1. VRh8 (I4/mmm): PET-OMAD-S (machine-learned potential) ΔE$_f$ -0.18 eV/atom